formula; symmetry; case; theory; net magnetic moment μ [μB per atom]
WCo2Ni; #119; (100) surface plane, 7.1 Å film; DFT (LDA); 0.3